Calculated properties

[ωB97M(2) with measured sublimation enthalpies] the reaction MoF6(g) + 2 NH3(g) → Mo(s) + N2(g) + 6 HF(g) (remark: the same calculation in ωB97M-V missed its lab check): reaction enthalpy at 298 K = 0.81 eV
[HSE06 (relaxed in HSE06)] N on O's site in amorphous In-Ga-Zn oxide (In:Ga:Zn = 5:1:6), at an O site originally bonded to Zn at 2.02 Å, Zn at 2.03 Å, In at 2.17 Å, In at 2.19 Å (remark: a learned potential made the glass; not checked against measurements, and a related check on crystals missed; one site in one model): reaction energy of filling the O vacancy (negative if favourable) (from ½N2, charge 0 when empty and -1 when filled, Fermi level at the conduction band minimum) = 1.09 eV, reaction energy of filling the O vacancy (negative if favourable) (from ½N2, charge +2 when empty and -1 when filled, Fermi level at the conduction band minimum) = 1.47 eV